Computed values

Formula	Space group	System	Method	Remark	Result
GeSnO3	Pm-3m	-	HSE06@PBE	-	calculated band gap 3.18 eV
MoSSe	-	sheet, +1.6% uniaxial strain in its plane, at right angles to a shortest lattice vector, other dimensions held	DFT-LDA	doubtful	mean electron mass 0.49 electron masses
Mg2ZrSiO6	R3	-	rigid-ion Morse (force field)	-	shear modulus (Hill average) 74.04 GPa; Young's modulus (Hill average) 192.2 GPa; elastic constant C11 331.8 GPa; elastic constant C12 143.6 GPa; elastic constant C13 74.27 GPa; elastic constant C33 226.0 GPa
YSc4In3N8	Pm	(001)-plane biaxial strain: -2%	DFT (PBEsol)	-	mean electron mass 0.42 electron masses
TaSbO5	Cmcm	-	PET-OMat-S (machine-learned potential)	without LO-TO splitting	top optical phonon 996 cm⁻¹
YbPd2Pb2	I4/mmm	at 1.5 GPa	DFT (PBEsol)	-	lattice constant a 4.888 Å; lattice constant c 9.940 Å; density 11.19 g/cm³; mean distance to the nearest neighbour 2.825 Å; shortest distance from Pb to its first shell of neighbours 2.660 Å; longest distance from Pb to its first shell of neighbours 2.871 Å
Ga5ScN6	Cm	-	PET-MAD-S 1.6 (machine-learned potential)	-	lowest optical phonon at the zone centre (negative if imaginary) 115.4 cm⁻¹
Mn3HgSeSTe2	P3m1	-	DFT (PBEsol)	-	largest spin moment on one atom 4.317 μB